Computed values

Formula; Symmetry; System; Method; Remark; Result
α-cristobalite SiO2 (101) with silanol number α_OH = 4.9 nm⁻² (single silanols); -; "C atom (in C4H10AlO3; bonded to 2 H, O and C) of the adsorbed product of the step O-AlEt2* + O3 → O-AlEt(OOOEt)* (earlier: AlEt3 monomer binds at O-H and loses Et as C2H6), at a coverage of 0.61/nm²"; r²SCAN on r²SCAN+rVV10 geometries; the product may have lower forms; "ground-state QTAIM charge of C 0.45 e; Bader charge of C with the core hole (hole charge included) -0.63 e; Bader electrons gained by the adsorbate upon core-hole creation (overestimates the charge transfer) 0.07"
HfZrO4; Pc; Pt on Hf's site, polar orthorhombic phase, Hf and Zr in alternate (001) planes, charge -1, spin 1/2, about C1 symmetry, nucleus: O with 1 Hf at 2.03 Å and 2 Zr at 2.03 to 2.13 Å, 2.81 Å from the atom with the most spin; HSE; -; spin-up minus spin-down p occupation in the atom's PAW sphere 0.012 electrons
amorphous oxide with a metal composition of In:Ga:Zn = 1:2:1; -; "Ga atom (bonded to 4 O; to 5 O without the defect; 3.90 Å from the defect) at an O vacancy (charge 0; the missing O was bonded to 1 In and 3 Ga; nearest metals Ga at 1.4 Å, In at 2.0 Å, Ga at 2.3 Å, Ga at 2.6 Å and Ga at 3.5 Å)"; LAK on r²SCAN geometries; "such values missed their lab check; a learned potential made the glass"; ⁷¹Ga QCC (C_Q) 16.3 MHz
extra O atom at an interstitial site near the amorphous SiO2/amorphous InGaZnO4 interface; -; 1.8 Å into the amorphous InGaZnO4 from interface 1, bonded to 1 In + 1 Si + 1 Zn at charge +2, bonded to 1 In + 1 Si + 1 Zn at charge -2; HISS; "one site in one model; includes a wider rearrangement of the stack; the defect moves or rebonds away from this site; not converged with the cell's size; its depth differs with its charge; the same calculation in HSE06 missed its lab check"; thermodynamic charge-state transition energy (0/-2) measured from the valence band top of amorphous InGaZnO4 2.27 eV
S replacing Co at the coincidence-site interface joining the (001) face of B20 CoSi to the (110) face of body-centred cubic Ta; -; 1 solute per 1.15 nm², 6:15 surface unit cell match, twist angle 1°, Ta strain 2.7% and -3.2%; r²SCAN; "not checked against measurements; an idealized interface, with no sites tried inside the Ta; r2SCAN probably overstates its magnetism; a lower, rearranged form isn't counted; the host has moments that may be an artifact; the interface was relaxed in a higher electronic state; a lower, rearranged form on a fracture surface isn't counted; the conductor would break within itself first"; free-surface segregation energy of a solute on the Ta fracture surface relative to substitution in bulk CoSi, negative if bound -7.85 eV
Si2CN4; Aea2; W_C; G0W0@r²SCAN + r²SCAN relaxation energies; "spin-orbit coupling matters here, and is left out; less sure for a partly filled d or f shell; the host's gap may be too narrow; not converged with the cell's size; not checked against measurements"; "(2+/1+) thermodynamic transition level above the valence band edge 2.36 eV; (1+/0) thermodynamic transition level above the valence band edge 2.96 eV; (0/1-) thermodynamic transition level above the valence band edge 3.65 eV; (1-/2-) thermodynamic transition level above the valence band edge 4.47 eV"
Si–O bond cleavage in Si(OSiH3)(OH)2-OSiH3 (a cluster model of SiO2) by OH⁻ in aqueous solution; -; 1 further explicit water, etchant at 1 mol/L, associative path; DLPNO-CCSD(T)/CBS//B3LYP-D4 plus ωB97M-V/SMD solvation; "this method missed its lab check; with so few waters the barrier may be far off"; "free energy of activation ΔG_act (25 °C, max. rise from reactants or any prior minimum) 56.5 kJ/mol; log10 of the reaction rate per bond in 1/s from the Eyring equation at 25 °C with 1 M etchant 2.9"
reaction Co(tmeda)Cl* → Co(tmeda)* + Cl* on Co/Si-terminated CoSi2(110); -; tmeda: tetramethylethylenediamine; r²SCAN+rVV10//rev-vdW-DF2; this method puts whole depositions too far uphill; reaction energy relative to isolated adsorbed species, without coadsorbate interactions -0.70 eV
amorphous indium-zinc oxide (2:1 In:Zn); -; "O atom (bonded to 3 In; to 3 In and 1 Zn without the defect; 2.40 Å from the defect) at an O vacancy (charge +2; the missing O was bonded to 4 In; nearest metals In at 2.3 Å, In at 2.4 Å, In at 2.5 Å, In at 2.8 Å and Zn at 3.4 Å)"; r²SCAN; "not checked against measurements; a learned potential made the glass; without the cell's charged background, about 0.2 eV higher per unit of positive charge; with the core hole its sign may differ"; "initial-state oxygen 1s core-electron binding energy minus its mean value in the film without defects 0.05 eV; defect-induced initial-state shift in the O 1s binding energy of the same atom 0.38 eV"
amorphous Ga-Zn oxide (Ga:Zn = 1:5); -; Zn atom (bonded to 4 O at 1.87 to 2.12 Å), defect-free, quenched sample 7; r²SCAN with semicore states; "such values missed their lab check; a learned potential made the glass"; ⁶⁷Zn quadrupole coupling C_Q (eQV_zz/h) 25.3 MHz
product-side complex on the gas-phase ligand-exchange pathway from WH2F4 + BH3 to WH3F3 + BH2F; -; singlet state; r²SCAN-D4//ωB97X-D3(BJ); not checked against measurements; H_rel (298 K, separated reactants as zero) -125.7 kJ/mol
metathesis reaction BBr3 + Al(CH3)2Cl → BBr2Cl + Al(CH3)2Br in the gas phase; -; -; ωB97X-D3(BJ); -; "molar entropy of the transition structure for elementary step 2 of 2 on the singlet PES relative to the separated reactants (298 K, 1 bar) -174.4 J/(mol K); ZPE(TS) − ΣZPE(separated reactants) for step 2 of 2 on the singlet path 2.6 kJ/mol"